Zr-site co-substituted SrZrO3 perovskite (1 Ga + 1 Ta, 8-f.u. cell), lowest arrangement found, stress-free, space group P-1, pseudocubic axes a ≤ b ≤ c, single domain at 0 K and fixed strain
functional: LDA
remark: the same calculation in r2SCAN+rVV10 missed its lab check
smallest eigenvalue of the static dielectric tensor: 29.9
middle eigenvalue of ε_static: 33.3
static dielectric constant κ along the highest-permittivity principal axis: 45.4